{"compound": "VCrPt2", "space_group": "Cmmm", "method": "r2SCAN", "cell volume per atom [Å^3/atom]": 14.3}
{"compound": "Fe15Si", "space_group": "Pm-3m", "method": "r2SCAN", "remark": "metallic, and in good metals electrons carry most of the heat", "Pugh's ductility index (B/G)": 2.66, "compressional wave velocity [km/s]": 5.87, "shear wave velocity [km/s]": 2.93, "mean acoustic wave velocity [km/s]": 3.29, "T_Debye [K]": 432, "κph,min [W/(m K)]": 1.3}
{"compound": "BaCa2YAu4", "space_group": "R-3m", "method": "r2SCAN", "ωp [eV]": 3.92, "rms Fermi velocity ⟨v_F²⟩^(1/2) [×10⁵ m/s]": 4.99, "resistivity–mean free path product (ρλ) [×10⁻¹⁶ Ω m²]": 17.2, "lowest plasma frequency ωp [eV]": 2.66, "ωp,max [eV]": 4.41, "resistivity–mean free path product along the best axis [×10⁻¹⁶ Ω m²]": 13.6}
{"compound": "SrPd5P2", "space_group": "Immm", "method": "r2SCAN", "real part of the dielectric function at 633 nm": 0.94, "ε2 at 633 nm": 13}
{"compound": "KAlBr6", "space_group": "P1", "method": "r²SCAN+rVV10", "splitting of the top two valence bands [eV]": 0.02}
{"compound": "La2Pd3Ge", "space_group": "Fmmm", "method": "r2SCAN", "g(EF) [per eV per atom]": 0.70}
{"compound": "MgNbFe4", "space_group": "F-43m", "method": "r2SCAN", "real part of the dielectric function at 633 nm": 2.8, "ε2 at 633 nm": 25}
{"compound": "LiYb2OsO6", "space_group": "P21/c", "method": "HSE06", "calculated lowest direct bandgap [eV]": 2.61}